CdI3 [C2]
functional: PBEsol
volume: 43.1 Å³/atom

PtLaMg [P4/nmm]
functional: BLYP
remark: doubtful: it includes the strain energy of another functional's geometry
formation energy: -0.99 eV/atom